Computed values

We ran LDA on the (100) surface of monoclinic ordered In₀.₅Ga₀.₅Se₀.₅Te₀.₅ (C2) (8.4 Å thick) (remark: doubtful: it includes the strain energy of another functional's geometry) and found that its surface energy is 0.17 J/m2. When the (010) surface of monoclinic Ag1 Cu2 Sn1 (P2₁/m) (9.0 Å thick) is calculated with LDA (remark: doubtful: it includes the strain energy of another functional's geometry), the surface energy is 1.13 J/m2. We ran PET-OMat-S (machine-learned potential) on the (0001) surface of hexagonal Mn3 Sn1 (P6₃/mmc) (4.2 Å thick) and found that its surface energy is 1.20 J/m2. We ran optB88-vdW on the (11-20) surface of rhombohedral B1 In1 P2 (R3m) (7.3 Å thick) (remark: doubtful: it includes the strain energy of another functional's geometry) and found that its surface energy is 0.22 J/m2. When the (11-20) surface of rhombohedral ordered Cd₀.₅Zn₀.₅S (R3m) (6.0 Å thick) is calculated with PBE, the surface energy is 0.37 J/m2. We ran r²SCAN on the (001) surface of orthorhombic BaCl2 (Pnma) (14.0 Å film) and found that its surface energy is 0.31 J/m2. When the (100) surface of tetragonal Na1 Pd3 (I4/mmm) (7.9 Å thick) is calculated with PBE (remark: doubtful: it includes the strain energy of another functional's geometry), the surface energy is 0.80 J/m2. We ran LDA on the (010) surface of orthorhombic Mo1 W2 (Fmmm) (11.1 Å thick) (remark: doubtful: it includes the strain energy of another functional's geometry) and found that its surface energy is 3.66 J/m2. When the (111) surface of fcc silver (4.7 Å thick) is calculated with r²SCAN (remark: doubtful: it includes the strain energy of another functional's geometry), the surface energy is 0.86 J/m2. When Ag (Fm-3m) is measured, the mean surface energy is 1.14 J/m² (crystal-vapour). We ran r2SCAN+rVV10 on the (100) surface of orthorhombic ordered Hf₀.₇₅Zr₀.₂₅N (Imm2) (4.7 Å thick) (remark: doubtful: it includes the strain energy of another functional's geometry) and found that its surface energy is 2.92 J/m2. When the (11-20) surface of alpha-MnTe (P63/mmc) (8.4 Å film) is calculated with LDA (remark: not the ground state; doubtful: it includes the strain energy of another functional's geometry), the surface energy is 0.78 J/m2. When the (010) surface of Ag2CuAl2 (Immm) (5.9 Å film) is calculated with SevenNet-l3i5 (machine-learned potential), the surface energy is 1.11 J/m2. When the (010) surface of In2Al2N3P (Cm) (7.0 Å film) is calculated with r²SCAN, the surface energy is 1.06 J/m2. When the (11-20) surface of trigonal Al1 As1 Ga2 P2 (P3m1) (3.9 Å thick) is calculated with PET-OMAD-S (machine-learned potential), the surface energy is 0.69 J/m2. When the (11-20) surface of B2NP (P3m1) (8.7 Å film) is calculated with optB88-vdW (remark: doubtful: it includes the strain energy of another functional's geometry), the surface energy is 0.13 J/m2. We ran MACE-MPA-0 (machine-learned potential) on the (100) surface of In4GaTe5 (C2/m) (12.4 Å film) and found that its surface energy is 0.23 J/m2.